Simulation summary

compound  space group  system  method  remark  result
neutral He atom interacting with a neutral Pb atom in vacuum  -  lowest electronic state found, relative to the separate atoms  scalar-relativistic CCSD(T)  not checked against measurements; lacks spin-orbit coupling, which matters here  interaction energy (0.6 Å apart) 169.3 eV; interaction energy (0.7 Å apart) 104.4 eV; interaction energy (0.8 Å apart) 66.60 eV; interaction energy (0.9 Å apart) 43.06 eV; interaction energy (1 Å apart) 28.05 eV; interaction energy (1.1 Å apart) 18.40 eV
InAs (space group F-43m) doped with Y to 1.1×10²¹ cm⁻³ (6.25% substitution of In)  -  periodic array of neutral dopants, at the undoped r2SCAN+rVV10 lattice, no spin-orbit coupling  HSE06 on r2SCAN geometries  not checked against measurements  shift of the valence band edge on doping (aligned at the host's cores) -0.135 eV; spectral weight kept by the valence band edge 94 %; share of the valence band edge on Y 4.3 %; shift of the conduction band edge on doping (aligned at the host's cores) 0.203 eV; spectral weight kept by the conduction band edge 89 %; share of the conduction band edge on Y 1.2 %
hydroxylated (-111) surface of monoclinic ZrO₂, with 4.5 bridging OH groups per nm²  -  tetrakis(dimethylamido)hafnium adsorbed on a full inhibitor layer of aniline (bound by aniline + OH* → C6H6N* + H2O; 2.3 per nm²), less one molecule per cell,, 1.33 nm² cell  transition-state theory on ωB97M-V//r2SCAN+rVV10  not checked against measurements; with estimated vibrations  Arrhenius activation energy of molecular desorption (250 °C) 1.16 eV; log10 of the rate constant of molecular desorption in s⁻¹ (150 °C) 5.2; log10 of the rate constant of molecular desorption in s⁻¹ (250 °C) 7.9; log10 of the rate constant of molecular desorption in s⁻¹ (350 °C) 9.7
amorphous InGaZnO₄ surface with OH at an areal density of 6.9 nm⁻²  -  surface Ga atom (bonded to 4 O, and to Cl of the adsorbate; 1.0 Å below the adsorbate-free surface's top heavy atom) beside the adsorbed product of the step O-H* + HfCl4 → O-HfCl3* + HCl, coverage 0.86 per nm²  r2SCAN ΔSCF on r2SCAN+rVV10 geometries  its lab check passed, but had no case like this; one small patch, and a learned potential made the glass; the surface is metastable, as it has a lower form; the product may have lower forms  core-level Ga 2p3/2 binding-energy shift (relative to the substrate's own line) 0.87 eV; initial-state part of the Ga 2p3/2 shift (relative to the substrate's own line) 0.54 eV; final-state (screening) part of the Ga 2p3/2 shift (relative to the substrate's own line) 0.33 eV
the reaction Cu(cyclo[CCHCHCHCH])* → Cu* + cyclo[CCHCHCHCH]* on Al-terminated θ-CuAl2(001)  -  -  harmonic transition-state theory on rev-vdW-DF2  this method missed its lab check on barriers; the surface itself rearranges; the saddle has no imaginary mode on a rigid slab  log10 of the backward rate constant in s⁻¹ (300 °C, per site at unit coverages) 11.0
HNMe2 adsorbed on amorphous SiO2 with 4.1 OH per nm²  -  coverage 0.69 per nm², intact  HSE06-D3//r2SCAN+rVV10  the same calculation in r2SCAN+rVV10 missed its lab check; one small patch, and a learned potential made the glass; the surface is metastable, as it has a lower form; at best metastable, as a reacted form is lower in r2SCAN+rVV10  adsorption energy (negative if bound) -0.99 eV
gas-phase reaction SbCl2(hmds) → SbCl2 + hmds  -  hmds: bis(trimethylsilyl)amido  a collision-limit estimate on CCSD(T)//PBE0-D3(BJ)  not checked against measurements  log10 of an upper bound on the high-pressure rate constant in s⁻¹ (200 °C) -13.6; log10 of an upper bound on the high-pressure rate constant in s⁻¹ (300 °C) -7.6; log10 of an upper bound on the high-pressure rate constant in s⁻¹ (400 °C) -3.4
SrTiO₃ perovskite  -  (110) film at -0.5% biaxial strain, space group C2/m  DFT-LDA  not checked against measurements  strain energy relative to the stress-free cell 2.5 meV per formula unit; mean in-plane stress (positive if tensile) -1.5 GPa
4H-SiC  P63mc  vacancy of Si next to a vacancy of Si, on the hexagonal site of Si and the hexagonal site of Si, net spin 6 μB at charge -2 and 5 μB at charge -3, in a metastable form at charge -2  hybrid DFT (HSE06)  the same atoms are lower as another defect; the spin is unsure; the pair isn't bound at some charges; such values missed their lab check  emission width at 0 K (electron capture at charge -2) 0.32 eV; emission width at 0 K (hole capture at charge -3) 0.32 eV
neutral S atom interacting with a neutral Sc atom in vacuum  -  lowest electronic state found, relative to the separate atoms  scalar-relativistic MP2  not checked against measurements  interaction energy (2 Å apart) -4.733 eV
amorphous gallium zinc oxide (Ga:Zn = 1:5 in atomic ratio) with interstitial oxygen  -  at a site where it rests at charge 0 as a peroxide ion, with O bonded to Zn at 1.94 Å, Zn at 2.00 Å, and O bonded to Zn at 1.96 Å, Zn at 1.97 Å  DFT (r2SCAN)  a learned potential made the glass; not checked against measurements, and a related check on crystals missed; one site in one model  transition level above valence band (0/-2) 0.48 eV
a-HfO₂ slab with 6.7 surface OH per nm²  -  reaction [C11H19O2]* + HfCl4 → Cl* + [C11H19O2]HfCl3* at a full inhibitor layer of 2,2,6,6-tetramethyl-3,5-heptanedione (enol) (bound by Hthd + OH* → C11H19O2* + H2O; 1.7 per nm²), 1.19 nm² cell, gas at 10 Pa  transition-state theory on optB88-vdW//r2SCAN+rVV10  not checked against measurements; an unconfirmed saddle; in the adsorbed product the ligand only bridges to the surface; one patch of a glass that a learned potential made; with estimated vibrations  log10 of the reverse rate constant in s⁻¹ (250 °C) 4.7
Hf₀.₅Zr₀.₅O₂:Ti (6.25 cat%) in the monoclinic P21/c phase  -  clamped to the polar phase's (001) plane at -3% biaxial strain, in its own lowest orientation, one quasi-random Hf15Zr15Ti2O64 cell  r2SCAN+rVV10  -  monoclinic angle 97.6 degrees; volume per cation site 32.98 Å³; mean in-plane stress (positive if tensile) -14.1 GPa
fcc Cu(001)/O (3.5 atoms/nm²)/fcc Cu(001) interface  -  listed from the bottom up, close-packed rows parallel  r2SCAN + Landauer transport  this method missed its lab check on sharp joins of pure metals; an idealized interface  specific resistance 0.493 fΩ m²; mean electron reflection probability 35.4 %; Landauer conductance per area 0.7182 ×10¹⁵ S/m²
a shorted capacitor of wurtzite Al0.67Sc0.33N (0001) between Al(111) electrodes  -  8 cation planes thick, ordered alloy with zigzag chains of the rarer cation, fcc Al strained to fit the film, abrupt single-domain model, with 1/3 O added for each outermost cation at its top interface, polarized away from the top interface  RPBE on r2SCAN+rVV10 geometries  the same calculation in HSE06 missed its lab check; an electrode reconstructed  electron barrier (interface that the polarization points away from) 1.71 eV; electron barrier (interface that the polarization points toward) 0.86 eV; hole barrier (interface that the polarization points away from) 1.01 eV; hole barrier (interface that the polarization points toward) 1.86 eV
cassiterite (SnO₂)  -  point defect N_{O}, charge 0, spin 1/2, about C2v symmetry, nucleus: Sn with 5 O at 2.05 to 2.08 Å and 1 N at 2.11 Å, 2.11 Å from the atom with the most spin, mean of 2 alike  r2SCAN on HSE06 geometries  -  net spin on the atom (in its Voronoi cell) -0.006 electrons
wurtzite AlN  P6₃mc  point defect Cl_{N}, charge 0, atom: Al with 4 N at 1.89 to 2.06 Å, 1 Cl at 2.12 Å and 3 Al at 2.58 Å, 2.1 Å from the defect  PBEsol ΔSCF on r2SCAN geometries  such values missed their lab check, which had only other elements  core-level Al 2p binding-energy shift (relative to the perfect crystal) 0.02 eV
protolytic ligand substitution of AlCl₃(g) with (CH₃)₂NNH₂(g) that produces Al(CH₃N(CH₃)NH)Cl₂(g) and releases HCl(g)  -  -  CCSD(T)//ωB97X-D3(BJ)  -  reaction enthalpy at 298 K 25.0 kJ/mol
fluorite-type CoSi₂  Fm-3m  Zr_{Co}-Va_{Co} associate, in the lowest form on its migration path  DFT (r2SCAN)  a rival form or path lies close; not checked against measurements  lowest principal value of the elastic dipole (positive if it expands the crystal) 3.2 eV; middle principal value of the elastic dipole (positive if it expands the crystal) 20.1 eV; highest principal value of the elastic dipole (positive if it expands the crystal) 22.2 eV
thin melt-quenched Ta film on MnP-structured NiSi(010)  -  layer of 26 atoms per nm², mean of 2 samples, 114 Å² surface cell  r2SCAN + Boltzmann transport  this method missed its lab check on pure metals; a learned potential made the layer; so thin a layer can crystallize, which makes the result depend on the cell  diffuseness 1 - p of electron scattering (share of drift momentum lost, 0 if specular) 0.861; added resistivity times thickness per surface of a thick film (averaged over current directions) 18.68 μΩ cm nm; added resistivity times thickness per surface of a thick film (current along [100]) 14.27 μΩ cm nm; added resistivity times thickness per surface of a thick film (current along [001]) 23.09 μΩ cm nm
CH₂CHCHCH₂(ads) → CH₂CHCHCH(ads) + H(ads) on the Ru(10-15) surface  -  -  rev-vdW-DF2  not checked against measurements  reaction energy (each species adsorbed separately) 0.27 eV
bond scission in CHC* yielding C2* + H* on hexagonal MoSi₂(10-11) terminated by Si atoms  -  -  harmonic transition-state theory on r2SCAN+rVV10//rev-vdW-DF2  the same calculation in rev-vdW-DF2 missed its lab check on barriers; the barrier may be too low, as DFT didn't follow the whole path  log10 of the forward rate constant in s⁻¹ (200 °C) -4.8; log10 of the forward rate constant in s⁻¹ (300 °C) -1.6; log10 of the forward rate constant in s⁻¹ (400 °C) 0.7; log10 of the backward rate constant in s⁻¹ (300 °C, per site at unit coverages) 6.2
Pt(111) (clean surface)  -  MoO2Cl2 adsorbed on a full inhibitor layer of butanethiol (bound by BuSH → C4H9S* + ½ H2; 5.4 per nm²), less one molecule per cell,, 1.67 nm² cell  optB88-vdW//r2SCAN+rVV10  not checked against measurements; it binds more strongly between the inhibitors; the adsorbed precursor is ionized, so this holds only at about one per cell  molecular adsorption energy (negative if bound) -1.28 eV
amorphous Al2O3 with 7.2 OH per nm²  -  reaction BuNH2 → C4H10N* + H* (by N-H scission; BuNH2 = butylamine), 1.11 nm² cell  r2SCAN+rVV10  one patch of a glass that a learned potential made; the slab has a lower form  Bader charge of the reacting O atom at the transition state -1.57 e; Bader charge of the reacting Al atom at the transition state 2.57 e; Bader charge of the reacting N atom at the transition state -1.44 e; Bader charge of the reacting H atom at the transition state 0.61 e
bare tungsten(110) versus amorphous SiO₂, OH coverage 4.1 nm⁻²  -  initial uptake of (tert-butylimido)tris(dimethylamido)tantalum after the inhibitor aniline (100 Pa; a layer with a one-molecule gap in each cell wherever it stays), precursor at 10 Pa  transition-state theory on rev-vdW-DF2//r2SCAN+rVV10 (no better than guessing on published processes)  this method missed its lab check on sticking probabilities; first steps on ideal surfaces, not a film's selectivity; one patch of a glass that a learned potential made; the limits are for a further step that takes 1 s or no time; the slab has a lower form; this approach missed its lab check on selectivity; uptake on W(110) may be too high  lower limit of log10 of the uptake rate on W(110) over that on SiO2 (250 °C) -4.7; lower limit of log10 of the uptake rate on W(110) over that on SiO2 (350 °C) -7.5; upper limit of log10 of the uptake rate on W(110) over that on SiO2 (250 °C) 0.0; upper limit of log10 of the uptake rate on W(110) over that on SiO2 (350 °C) 0.1
cristobalite-like GeSe2  I-42d  Si on Se's site  r2SCAN+rVV10 with HSE06 band edges  a charge may not be stable  transition level above valence band (+2/+1) 0.51 eV; transition level below conduction band (+2/+1) 1.86 eV; transition level above valence band (+1/0) 0.56 eV; transition level below conduction band (+1/0) 1.81 eV; transition level above valence band (0/-1) 1.43 eV; transition level below conduction band (0/-1) 0.94 eV
the first intermediate in the aqueous cleavage of the Si-Ge bond of SiF3-GeH3 (a cluster model of SiGe) by F⁻  -  3 further explicit waters, etchant at 1 mol/L, associative path; at this point: adduct  B3LYP-D4/C-PCM  -  Si-Ge distance (bond to the leaving group) 2.392 Å
N(CH₃)₂/Al₃Ta(110) adlayer system with Al termination  -  1.4 nm² cell  rev-vdW-DF2  not checked against measurements  mean formation energy per adsorbate (0.7 per nm², against CH4(g), NH3(g) and H2(g)) 0.61 eV; mean formation energy per adsorbate (1.4 per nm², against CH4(g), NH3(g) and H2(g)) 0.63 eV; mean formation energy per adsorbate (2.2 per nm², against CH4(g), NH3(g) and H2(g)) 0.69 eV; mean formation energy per adsorbate (2.9 per nm², against CH4(g), NH3(g) and H2(g)) 0.73 eV; mean formation energy per adsorbate (3.6 per nm², against CH4(g), NH3(g) and H2(g)) 0.79 eV; mean formation energy per adsorbate (4.3 per nm², against CH4(g), NH3(g) and H2(g)) 0.87 eV
beta-Si₃N₄  -  point defect Ta_{Si}, net spin 1 μB at charge 0 and 0 μB at charge -1  hybrid DFT (HSE06)  the spin is unsure; a lower electronic state was found; from an extrapolated curve; such barriers missed their lab check, and real ones can be far lower  classical capture barrier from the configuration-coordinate curves (hole capture at charge -1) 1.99 eV
(10-10) surface of GaN with one OH group bonded to each outermost gallium and one hydrogen atom to each outermost nitrogen  -  band of the N-H stretch of weakly hydrogen-bonded NH bonded to three Ga (6 modes per cell), 1.0 nm² cell  DFT (PBEsol)  -  harmonic wavenumber (intensity-weighted mean) 3221 cm-1
gaseous TaCl5(NMe3)  -  name: pentachloro(trimethylamine)tantalum  ωB97M-V//ωB97X-D3(BJ)  -  Cl 3p share of the orbital emptied by vertical ionization 100 %; root-mean-square radius of the orbital emptied by vertical ionization 2.3 Å
amorphous oxide of In and Zn in the atomic ratio 1:3  -  O atom (bonded to 1 In and 3 Zn; 2.70 Å from the defect) at interstitial H (charge -1; as a hydroxyl; nearest metals In at 2.3 Å, Zn at 2.4 Å, Zn at 2.6 Å, In at 2.7 Å and Zn at 2.7 Å)  HSE06 on r2SCAN geometries  such values missed their lab check; a learned potential made the glass; it may ionize in a larger cell; metals trap two of the electrons, and in HSE06 such forms are almost never as stable as charge +1  quadrupole coupling C_Q of ¹⁷O -1.61 MHz